First-principles data

hexagonal Pt3Np (space group #194), neutral Pt vacancy defect (site 1 of 2), supercell size: 32 atoms, chemical potential limit: Np-rich by PBEsol+D3(BJ)-ATM (remark: doubtful: it includes the strain energy of another functional's geometry) → defect formation energy 1.2 eV
rhombohedral HfGe3Si2N8 (space group #160), neutral N vacancy defect (next to 2 Ge, 1 Hf and 1 Si), 28-atom supercell, elemental reference states by r2SCAN → defect formation energy 3.0 eV
Mg2FeRh4Ge (space group P4/mmm), neutral Ge-on-Fe antisite, 32-atom cell, from the pure elements by PBEsol → defect formation energy -1.6 eV
RuPtAl4 (space group R-3m), neutral Ru-on-Al antisite (4-fold site), 24-atom cell, from the pure elements by LDA (remark: doubtful: it includes the strain energy of another functional's geometry) → defect formation energy 2.2 eV
rhombohedral Sn6InCu3Au2 (space group #148), neutral Cu vacancy defect (next to 1 Au, 1 In and 6 Sn), 24-atom supercell, elemental reference states by PET-OMat-S (machine-learned potential) → defect formation energy 0.1 eV
rhombohedral In3Te (space group #166), neutral interstitial C, 28-atom supercell, elemental reference states by r2SCAN+rVV10+SOC → defect formation energy 2.8 eV
tetragonal GaZn2Ru4Ge (space group #123), neutral Ga vacancy defect, 32-atom supercell, elemental reference states by MS1 (remark: doubtful: it includes the strain energy of another functional's geometry) → defect formation energy 4.2 eV
tetragonal La2Mg2Sb2N (space group #139), neutral La interstitial, 35-atom supercell, elemental reference states by MS0 (remark: doubtful: it includes the strain energy of another functional's geometry) → defect formation energy 3.1 eV
Sc3Hf4Zr4 (space group P-1), neutral Hf vacancy (next to 2 Hf, 5 Sc and 5 Zr), 44-atom cell, from the pure elements by PBEsol → defect formation energy 1.9 eV
monoclinic In2Sc3YN6 (space group #5), neutral N vacancy defect (site 3 of 3), 36-atom supercell, elemental reference states by PBEsol → defect formation energy 2.8 eV
ZrTiN2 (space group P-3m1), neutral Zr vacancy (site 1 of 2), 48-atom cell, from the pure elements by r2SCAN → defect formation energy 2.7 eV
tetragonal GaPd2CaGe (space group #129), neutral Ge on the Pd site (4-fold site), 30-atom supercell, elemental reference states by optB88-vdW (remark: doubtful: it includes the strain energy of another functional's geometry) → defect formation energy 1.1 eV
orthorhombic ZnCaBaTe3 (space group #63), neutral Te vacancy defect (5-fold site), 36-atom supercell, elemental reference states by MS-PBEl (remark: doubtful: it includes the strain energy of another functional's geometry) → defect formation energy 2.4 eV
orthorhombic Pb4F7I (space group #63), neutral Pb vacancy defect (4-fold site), 24-atom supercell, elemental reference states by SCAN+rVV10 (remark: doubtful: it includes the strain energy of another functional's geometry) → defect formation energy 5.6 eV
orthorhombic NiFe7B4 (space group #38), neutral Fe vacancy defect (site 1 of 5), 36-atom supercell, elemental reference states by PBEsol → defect formation energy 2.2 eV
Li2MoOF5 (space group Cm), neutral Mo-on-Li antisite, 27-atom cell, from the pure elements by PBEsol → defect formation energy 5.5 eV